DFT results

- AgPN<sub>2</sub> (I-42d): HSEsol heat of formation -0.21 eV per atom